- monoclinic Ba2VS4 (space group P2_1/m, #11): r2SCAN+rVV10 net spin moment 0.1 Bohr magnetons per atom
- trigonal CsPuAu2Sb2 (space group P-3m1, #164): r2SCAN+rVV10 net spin moment 0.0 Bohr magnetons per atom
- triclinic Ca16Fe5Ti11O47 (space group P1, #1): r2SCAN+U net spin moment 0.1 Bohr magnetons per atom
- tetragonal Co2RhPt (space group P4/mmm, #123): r²SCAN net spin moment 1.4 Bohr magnetons per atom
- Mn3Cr2Ge3O12 (space group Ia-3d): r2SCAN+U net spin moment 1.1 Bohr magnetons per atom; vs expt.: saturation moment per atom = 0.51 μB (garnet, extrapolated to 0 K; not saturated at 60 kOe)
- 6H-Ba3InRu2O9: r²SCAN net spin moment 0.0 Bohr magnetons per atom
- tetragonal CeCo9Ga4 (space group I4/mcm, #140): r²SCAN net spin moment 0.9 Bohr magnetons per atom
- EuCoO3 perovskite: r2SCAN+U net spin moment 1.2 Bohr magnetons per atom
- rhombohedral K2Np3TiO12 (space group R-3m, #166): r²SCAN net spin moment 0.0 Bohr magnetons per atom
- VRuBi (space group P4/nmm): r2SCAN+rVV10 net spin moment 0.0 Bohr magnetons per atom
- Na6AuBr8 (space group I4/mmm): r2SCAN+rVV10 net spin moment 0.0 Bohr magnetons per atom
- MgTi2MnIr2Al2 (space group P-4m2): r²SCAN net spin moment 0.0 Bohr magnetons per atom